Calculated properties

With PET-OMAD-S (machine-learned potential), we obtain for orthorhombic Mo3Nb in Cmmm a volume per atom of 15.8 Å3/atom.